amorphous InGaZnO4 (cooled at 270 K/ps), O atom (bonded to 2 In, 1 Ga and 1 Zn; 2.52 Å from the defect) at interstitial H (charge -1; as H on metal; nearest metals Zn at 1.6 Å, In at 1.8 Å, Ga at 2.5 Å, Zn at 3.0 Å and In at 3.2 Å) by r2SCAN (remark: not checked against measurements; a learned potential made the glass; usually not the lowest form at this charge; without the cell's charged background, about 0.2 eV higher per unit of positive charge; with the core hole its sign may differ) -> initial-state O 1s binding-energy shift (relative to its element's mean in the defect-free film) -0.27 eV, initial-state O 1s binding-energy shift (relative to the same atom without the defect) -0.03 eV